AgNaO2 (space group C2/m)
functional: DFT (r2SCAN)
formation energy: -0.77 eV/atom

Cd3ZnSe4 (space group I-42m)
functional: r2SCAN+rVV10
energy to give off solid Se: 1.44 eV per Se atom
mass that the first step gives off as Se: 33.0 %

Cs3Ca2Br4Cl3 (space group I4/mmm)
functional: r2SCAN0
volume: 37.7 Å³/atom

Mg2Be2TiN4 (space group R-3m)
functional: hybrid DFT (HSE06)
calculated least direct gap: 2.69 eV